crystal	symmetry	theory	result
TaAgF$_{6}$	P4$_{2}$/mcm, no. 132	r²SCAN	average Bader volume of Ag 20.2 Å^3; average Bader volume of Ta 8.6 Å^3; average Bader volume of F 14.8 Å^3
CoMnScP$_{2}$	I-4m2, no. 119	r²SCAN	average Bader volume of Sc 10.4 Å^3; average Bader volume of Mn 10.7 Å^3; average Bader volume of Co 11.3 Å^3; average Bader volume of P 15.8 Å^3
InLaCa	P6$_{3}$/mmc, no. 194	r²SCAN	average Bader volume of Ca 17.6 Å^3; average Bader volume of La 29.1 Å^3; average Bader volume of In 50.0 Å^3
Tl2AgCrI6	R3	r2SCAN+U+rVV10	average Bader volume of Tl 32.6 Å^3; average Bader volume of Ag 24.5 Å^3; average Bader volume of Cr 11.8 Å^3; average Bader volume of I 42.8 Å^3
Y2IrPtAl4	Amm2	r²SCAN	average Bader volume of Y 15.8 Å^3; average Bader volume of Ir 37.5 Å^3; average Bader volume of Pt 35.9 Å^3; average Bader volume of Al 11.9 Å^3
CrMo$_{3}$Nb$_{4}$	P4/mmm, no. 123	r²SCAN	average Bader volume of Nb 15.3 Å^3; average Bader volume of Mo 18.1 Å^3; average Bader volume of Cr 14.6 Å^3
MgNi2Sn	P63/mmc	r²SCAN	average Bader volume of Mg 5.8 Å^3; average Bader volume of Ni 17.0 Å^3; average Bader volume of Sn 21.5 Å^3
C$_{4}$H$_{16}$Cl$_{2}$CuN$_{4}$O$_{8}$	P-1, no. 2	r2SCAN+U+rVV10	average Bader volume of N 12.2 Å^3; average Bader volume of H 4.8 Å^3; average Bader volume of Cu 10.2 Å^3; average Bader volume of C 7.8 Å^3; average Bader volume of O 15.8 Å^3; average Bader volume of Cl 5.4 Å^3
Fe$_{2}$ScGe$_{2}$	I4/mmm, no. 139	r²SCAN	average Bader volume of Sc 11.5 Å^3; average Bader volume of Fe 13.1 Å^3; average Bader volume of Ge 19.9 Å^3
C$_{3}$H$_{5}$F$_{5}$N$_{2}$O$_{2}$V$_{2}$	P2$_{1}$, no. 4	r2SCAN+rVV10	average Bader volume of V 7.2 Å^3; average Bader volume of C 9.8 Å^3; average Bader volume of O 17.7 Å^3; average Bader volume of N 13.6 Å^3; average Bader volume of H 4.0 Å^3; average Bader volume of F 13.5 Å^3
Ru$_{5}$W$_{2}$TiB$_{2}$	P4/mbm, no. 127	r²SCAN	average Bader volume of Ti 8.5 Å^3; average Bader volume of W 14.2 Å^3; average Bader volume of Ru 15.1 Å^3; average Bader volume of B 6.7 Å^3
NiAsS	P21/c	r²SCAN	average Bader volume of Ni 10.8 Å^3; average Bader volume of As 17.8 Å^3; average Bader volume of S 18.6 Å^3
RaTeO$_{3}$	P2$_{1}$/m, no. 11	r²SCAN	average Bader volume of Ra 28.5 Å^3; average Bader volume of Te 19.2 Å^3; average Bader volume of O 17.5 Å^3
Ca5AuSn4	P4/mmm	r²SCAN	average Bader volume of Ca 14.9 Å^3; average Bader volume of Au 33.2 Å^3; average Bader volume of Sn 40.5 Å^3
Mn$_{4}$CrTa	F-43m, no. 216	r²SCAN	average Bader volume of Ta 16.6 Å^3; average Bader volume of Cr 12.9 Å^3; average Bader volume of Mn 13.2 Å^3
CuHBS$_{3}$O$_{12}$	P-1, no. 2	r2SCAN+U	average Bader volume of Cu 9.6 Å^3; average Bader volume of H 1.3 Å^3; average Bader volume of B 1.1 Å^3; average Bader volume of S 3.5 Å^3; average Bader volume of O 15.3 Å^3
ZnAg$_{3}$F$_{7}$	Cm, no. 8	r²SCAN	average Bader volume of Ag 16.5 Å^3; average Bader volume of Zn 8.8 Å^3; average Bader volume of F 13.0 Å^3
Zn$_{3}$RhBa$_{3}$	C2/m, no. 12	r²SCAN	average Bader volume of Ba 32.1 Å^3; average Bader volume of Rh 27.5 Å^3; average Bader volume of Zn 29.5 Å^3
InPbI$_{3}$	R-3, no. 148	r2SCAN+rVV10	average Bader volume of Pb 27.0 Å^3; average Bader volume of In 32.1 Å^3; average Bader volume of I 52.7 Å^3
AlNiLiF$_{6}$	P4$_{2}$nm, no. 102	r2SCAN+U	average Bader volume of Li 2.9 Å^3; average Bader volume of Ni 8.7 Å^3; average Bader volume of Al 3.0 Å^3; average Bader volume of F 12.7 Å^3
Zr5Te8	C2/m	r2SCAN+rVV10	average Bader volume of Zr 15.6 Å^3; average Bader volume of Te 37.5 Å^3
Ti$_{4}$MgLa$_{3}$O$_{12}$	P1, no. 1	r2SCAN+U	average Bader volume of La 17.3 Å^3; average Bader volume of Mg 5.7 Å^3; average Bader volume of Ti 7.6 Å^3; average Bader volume of O 12.8 Å^3
Pb$_{2}$Tl$_{3}$SbS$_{6}$	C2/m, no. 12	r2SCAN+rVV10	average Bader volume of Tl 29.4 Å^3; average Bader volume of Pb 24.6 Å^3; average Bader volume of Sb 15.8 Å^3; average Bader volume of S 27.0 Å^3
Sc$_{5}$CaS$_{6}$	C2/m, no. 12	r²SCAN	average Bader volume of Ca 12.0 Å^3; average Bader volume of Sc 10.9 Å^3; average Bader volume of S 25.6 Å^3
C$_{18}$H$_{14}$Cl$_{2}$N$_{2}$Zn	P-1, no. 2	r2SCAN+rVV10	average Bader volume of N 13.6 Å^3; average Bader volume of H 6.3 Å^3; average Bader volume of Zn 11.4 Å^3; average Bader volume of C 10.6 Å^3; average Bader volume of Cl 34.2 Å^3
Ga$_{2}$Ni$_{6}$Zr$_{3}$	Im-3m, no. 229	r²SCAN	average Bader volume of Zr 15.8 Å^3; average Bader volume of Ni 12.8 Å^3; average Bader volume of Ga 15.4 Å^3
Hf$_{2}$NiN$_{2}$	I4/mmm, no. 139	r²SCAN	average Bader volume of Ni 13.9 Å^3; average Bader volume of Hf 11.3 Å^3; average Bader volume of N 10.9 Å^3
TaCu$_{2}$RbS$_{4}$	Ama2, no. 40	r²SCAN	average Bader volume of Rb 29.7 Å^3; average Bader volume of Cu 13.8 Å^3; average Bader volume of Ta 13.8 Å^3; average Bader volume of S 31.1 Å^3
Rb$_{4}$P$_{2}$O$_{7}$	P6$_{3}$/mmc, no. 194	r²SCAN	average Bader volume of Rb 26.1 Å^3; average Bader volume of P 2.9 Å^3; average Bader volume of O 18.1 Å^3
Ca3SiO4Cl2	P21/c	r²SCAN	average Bader volume of Ca 12.8 Å^3; average Bader volume of Si 2.8 Å^3; average Bader volume of O 16.6 Å^3; average Bader volume of Cl 32.2 Å^3
Y3RuSn2	Pnma	r²SCAN	average Bader volume of Y 17.9 Å^3; average Bader volume of Ru 27.2 Å^3; average Bader volume of Sn 37.8 Å^3
SnHfIr$_{2}$	P6$_{3}$/mmc, no. 194	r²SCAN	average Bader volume of Hf 13.2 Å^3; average Bader volume of Ir 21.2 Å^3; average Bader volume of Sn 16.4 Å^3